First-principles data

Task: estimate the r2SCAN+rVV10 with HSE06 band edges result for interstitial Co in In3AlAs4 (P-43m) (an ordered alloy, with the pure elements as reservoirs) (remark: a lower state may be missing; not checked against measurements).
Answer: formation energy ΔEf with the Fermi level at the center of the bandgap 1.58 eV and stable charge state q at midgap EF 1 e

Q: What does HSE06 hybrid DFT give for the sodium interstitial (Na_i) in 3R-MoS2 (using elemental reference phases for the atomic chemical potentials) (remark: a lower state may be missing; not checked against measurements)?
A: The formation energy ΔEf with the Fermi level at the center of the bandgap is -0.26 eV, the stable charge state q at midgap EF is 1 e and the defect formation energy at the valence band maximum (q = +1) is -0.93 eV.

Task: estimate the HSE06 hybrid DFT result for indium-site magnesium (MgIn) in GaInZnO4 (#160) (using elemental reference phases for the atomic chemical potentials) (remark: not checked against measurements).
Answer: formation energy ΔEf with the Fermi level at the center of the bandgap -0.68 eV, stable charge state q at midgap EF -1 e, defect formation energy at the valence band maximum (q = +1) -0.12 eV and defect formation energy at the valence band maximum (q = -1) 0.83 eV

Q: What does HSE06 hybrid DFT give for the copper interstitial (Cu_i) in HfO2 (#29) (using elemental reference phases for the atomic chemical potentials) (remark: a lower state may be missing; not checked against measurements)?
A: The formation energy ΔEf with the Fermi level at the center of the bandgap is 3.57 eV, the stable charge state q at midgap EF is 1 e, the defect formation energy at the valence band maximum (q = +3) is -1.84 eV, the defect formation energy at the valence band maximum (q = +2) is -1.53 eV, the defect formation energy at the valence band maximum (q = +1) is 0.53 eV and the defect formation energy at the valence band maximum (q = -1) is 10.07 eV.